Calculated properties

HSE06 on r²SCAN geometries run on amorphous phase of InGaZnO4 (270 K/ps quench), O atom (bonded to 2 Ga and 1 Zn; 3.60 Å from the defect) at interstitial H (charge -1; as a hydroxyl; nearest metals Ga at 2.5 Å, Ga at 2.6 Å, Zn at 2.6 Å, Ga at 2.8 Å and Zn at 2.9 Å) (remark: such values missed their lab check; a learned potential made the glass; it may ionize in a larger cell; metals trap two of the electrons, and in HSE06 such forms are almost never as stable as charge +1; the sign means little, as η is near 1) finished: ¹⁷O quadrupolar coupling constant C_Q = 4.01 MHz